crystal & space group & system & theory & remark & net spin moment of the cell [μB] & largest spin moment on one atom [μB] \\
\hline
Ga$_{2}$Al$_{2}$PAs$_{3}$ & Cm, No. 8 & neutral Ga monovacancy (site 3 of 3), 32-atom supercell & DFT (LDA) & doubtful & 0.211 & 0.068 \\